Simulation summary

With PBEsol, we obtain for Ti diffusion along the Σ5 (001) twist grain boundary in bcc Mo (remark: the same calculation in r2SCAN missed its lab check) an Em of the substitutional Ti–Mo vacancy pair along [310] of 1.26 eV, an Em of the substitutional Ti–Mo vacancy pair along [-130] of 1.26 eV, an activation energy for migration of the Ti interstitial or interstitialcy along [310] of 1.31 eV and an activation energy for migration of the Ti interstitial or interstitialcy along [-130] of 1.31 eV.
With RPBE on rescaled PBEsol geometries, we obtain for a free-standing 0.68 nm thick (111) film of Pt in Fm-3m (3 atomic layers, with 7.5 O atoms/nm² adsorbed in an ordered layer on the top face) (remark: this method missed its lab check on elements' work functions) a work function Φ averaged over both faces of 5.77 eV.
With rev-vdW-DF2, we obtain for the band of the Si-O stretch of OH bonded to Si (mixed with the motion of the slab's own bonds; the lower in wavenumber of 2 such; 4 modes per cell) at the reacting site before the step O-H* + SiMe3(NEt2) → O-SiMe2(NEt2)* + CH4 on a-SiO2 surface at a coverage of 4.1 OH/nm² (lateral cell size 1.5 nm²) (remark: one small patch, and a learned potential made the glass) a mean length of the bonds involved in the stretch of 1.635 Å.
With LAK on r2SCAN geometries, we obtain for an O atom (bonded to 1 In, 1 Ga and 1 Zn; 3.26 Å from the defect) at an O vacancy holding one H (charge -1; as H on metal; the missing O was bonded to 1 In, 2 Ga and 1 Zn; nearest metals Zn at 2.1 Å, In at 2.2 Å, Ga at 2.2 Å, Ga at 2.8 Å and Zn at 3.1 Å) in amorphous mixed oxide of indium, gallium and zinc in the atomic proportions 1:4:1 (remark: such values missed their lab check; a learned potential made the glass; it may ionize in a larger cell; metals trap two of the electrons, and in HSE06 such forms are almost never as stable as charge +1) a ¹⁷O QCC (C_Q) of 4.04 MHz.
With RPBE on r2SCAN geometries, we obtain for the Ti interstitial in zirconium disilicide (ZrSi2) in No. 63 (remark: not checked against measurements) a dissolution energy of Ti, referenced to bulk Ti of 1.64 eV.
With r2SCAN on HSE06 geometries, we obtain for F on O's site next to a vacancy of O in hexagonal La2O3 in P-3m1 (charge -2, spin 3/2, on the O site with 6 La at a mean 2.73 Å and the O site with 4 La at a mean 2.39 Å, about Cs symmetry, nucleus: F with 6 La at 2.64 to 2.96 Å and 1 O at 2.97 Å, part of the defect, 2.91 Å from the atom with the most spin) (remark: the ground state is unsure; in a test radical the isotropic part was over 25% off the all-electron value) a Fermi contact hyperfine constant for ¹⁹F of 25.8 MHz and an anisotropic ¹⁹F hyperfine constant b (A∥ = a + 2b) of 3.86 MHz.
With r²SCAN, we obtain for interstitial Li at the As core of the 90° Shockley partial in GaAs in F-43m (Burgers vector 1/6⟨112⟩, line along ⟨110⟩, glide plane (111), core structure: glide set, with the double-period reconstruction, one defect per 16.0 Å of line) (remark: not checked against measurements; includes the potential of a charged line, which depends on the cell) a core-site defect level (+1/-1) above bulk Ev of 0.32 eV and a core-site defect level (-1/-3) above bulk Ev of 0.37 eV.
With LAK ΔSCF on r2SCAN geometries, we obtain for an O atom (neighbours Ga at 1.88 Å (which has 4 O), In at 2.10 Å (5 O), In at 2.12 Å (5 O); 3.07 Å from the defect) at an O vacancy holding one H (charge -1; as H on metal; the missing O was bonded to 2 In and 1 Ga; nearest metals Ga at 1.9 Å, In at 2.2 Å, In at 2.3 Å, In at 3.0 Å and In at 3.6 Å) in a-InGaO (In:Ga = 2:1) (remark: not checked against measurements; a learned potential made the glass; it may ionize in a larger cell; metals trap two of the electrons, and in HSE06 such forms are almost never as stable as charge +1; includes a lasting rearrangement of the glass; without the cell's charged background, about 0.2 eV higher per unit of positive charge) an O 1s BE shift vs. mean O BE of the defect-free film of -0.02 eV.
Calculations on the second transition state in the aqueous cleavage of the Si-As bond of SiH2(OH)-AsH2 (a cluster model of arsenic-doped silicon) by HF2⁻ with NH4⁺ (3 further explicit waters, etchant at 1 mol/L, its parts already together, associative path; at this point: Si-As breaks and H transfer) with ωB97M-V/SMD//B3LYP-D4 yield a Wiberg bond index (WBI) for the Si-As bond to the departing group of 0.39, an intrinsic atomic orbital (IAO) charge on the Si center of 1.31 e and a charge of the departing As atom in the intrinsic atomic orbital basis of -0.25 e.
Calculations on the reaction NH2* + HCOOH → O2CH* + NH3 (surface group's replacement) on GaN(10-10), with one NH2 on each top Ga and one H on each top N (0.99 nm² cell) with r2SCAN+rVV10 (remark: not checked against measurements; a barrierless path may exist; a higher saddle may lie on the way; the saddle covers only a later part of the step; the saddle covers only part of the step) yield a transition-state energy relative to the adsorbed products of 0.61 eV.
Calculations on the reaction Ti(CH3)Cl3(g) + 2/3 Si3H8(g) → TiSi2(s) + 2/3 H2(g) + CH4(g) + 3 HCl(g) with RPBE//rev-vdW-DF2 (remark: this method missed its lab check, putting depositions too far uphill) yield an electronic reaction energy ΔEr of 1.12 eV, a ΔrG at 200 °C, pi = 1 bar for every gas of -0.29 eV, a ΔrG at 300 °C, pi = 1 bar for every gas of -0.58 eV and a ΔrG at 400 °C, pi = 1 bar for every gas of -0.87 eV.
With HISS, we obtain for a vacancy on the Al sublattice in theta-aluminum oxide (at the Al site with 4 O neighbors (average distance 1.77 Å), spin moment 3 μB in the 0 charge state and 2 μB in the -1 charge state) (remark: the spin is unsure; such values missed their lab check) a reorganisation energy λ for q = 0, starting at the q = -1 equilibrium geometry of 1.45 eV, a mean number of phonons emitted (Huang–Rhys factor) on relaxing in charge state 0 from the charge -1 geometry of 23, an effective harmonic phonon energy of the q = 0 potential energy curve in the 0/-1 configuration coordinate diagram of 57 meV, a reorganisation energy λ for q = -1, starting at the q = 0 equilibrium geometry of 1.83 eV, a mean number of phonons emitted (Huang–Rhys factor) on relaxing in charge state -1 from the charge 0 geometry of 28 and an effective harmonic phonon energy of the q = -1 potential energy curve in the 0/-1 configuration coordinate diagram of 60 meV.
Calculations on the reactant adduct in the vapor-phase protolysis step Ta(CH3)2(NH2)Cl2 + NH3 → Ta(CH3)(NH2)2Cl2 + CH4 (singlet state) with PW6B95-D3(BJ)//ωB97X-D3(BJ) (remark: not checked against measurements) yield a ΔH_298 with respect to the isolated reactants of -61.5 kJ mol⁻¹.
With rev-vdW-DF2, we obtain for C2H6 on (010)-oriented ScSi with a mixed Sc/Si terminating layer (crystal axes chosen so that c < a < b) (remark: this method missed its lab check on binding energies) an adsorption free energy in the harmonic approximation at 200 °C and 10 Pa of 0.65 eV, an adsorption free energy in the harmonic approximation at 300 °C and 10 Pa of 0.84 eV and an adsorption free energy in the harmonic approximation at 400 °C and 10 Pa of 1.04 eV.
Calculations on B-site Au in zinc blende boron phosphide in No. 216 with HSE06 yield a q_min (lowest stable charge state) of -1 e.
With PBEsol, we obtain for antipolar o-Hf0.5Zr0.5O2 (Pbca) with 3.12% of cation sites occupied by Y and 3.12% by P (fully relaxed Hf15Zr15YPO64 supercell, one special quasi-random structure) (remark: not checked against measurements) a smallest of the three pseudocubic lattice parameters of 5.014 Å, an intermediate pseudocubic lattice constant of 5.085 Å and a longest pseudocubic axis of 5.253 Å.